First-principles data

zincblende AlP (F-43m), -0.8% biaxial strain in the (001) plane
functional: r2SCAN
lowest zone-center optical phonon frequency (negative if imaginary): 443.7 cm^-1